DFT results

- PbTiO₃ (lead titanium oxide) in R3m, no. 160, +2% strain along the [0001] axis, no transverse cell relaxation: PBE calculated bandgap energy 2.6 eV
- AgCrO2 in C2/m, -1.5% biaxial strain in the (010) plane: PBEsol unit-cell parameter a 4.908 angstrom, b-axis lattice constant 3.001 angstrom, c-axis lattice parameter 6.335 angstrom, D_calc 7.041 g/cc, mean nearest-neighbor separation 1.982 angstrom, minimum distance from Cr to its nearest neighbors 1.956 angstrom [measured: unstrained AgCrO2 (R-3m): density = 6850 kg/m³]
- Ag1 Co1 Cu1 Sn1 in F4̄3m, no. 216: PBEsol unit-cell parameter a 6.170 angstrom, D_calc 9.869 g/cc, mean nearest-neighbor separation 2.672 angstrom, minimum distance from Ag to its nearest neighbors 2.672 angstrom, maximum first-shell Ag–neighbour separation r_max 2.672 angstrom
- Fe1 Ni2 Pt1 in Pmma, no. 51, -1.5% (100) biaxial strain: PBEsol net spin moment 1.2 μB/atom
- Ga4Al3As7 in Cm, +2.4% biaxial strain in the (100) plane: HSE06@PBE calculated minimum direct band gap 1.461 eV
- rhombohedral germanium monotelluride, ε_[112̄0] = +1.5%, uniaxial: PBEsol average Poisson strain -0.426 %
- Ni3 Pt1 Si4 in Pm, no. 6: PET-OMat-S (machine-learned potential) volume per atom 13 Å^3/atom
- Al2 C2 La3 Mn3 in P4̄m2, no. 115: r2SCAN calculated bandgap energy 0.0 eV
- Ag1 Cu1 Mg1 in Imma, no. 74: EAM (force field) G_Hill 27.47 GPa, VRH-averaged elastic modulus E 74.12 GPa, Hill-averaged Poisson ratio 0.349, speed of sound (longitudinal, polycrystalline) 4.370 km/s, polycrystalline transverse sound velocity 2.105 km/s, Debye temperature from elastic wave velocities 271.5 K
- ordered Si₀.₇₅Sn₀.₂₅ in P4̄m2, no. 115: MACE-MPA-0 (machine-learned potential) volume per atom 24 Å^3/atom
- F5 Mg1 Sb1 in P2₁/c, no. 14, -0.8% (010) biaxial strain: PBE volume per atom 14 Å^3/atom
- Fe5Pt3Ni2 in P2/m: LDA (remark: doubtful) average DOS within approximately ±0.2 eV of the Fermi level 0.800 states/eV per atom, spin polarization around the Fermi energy -20.54 %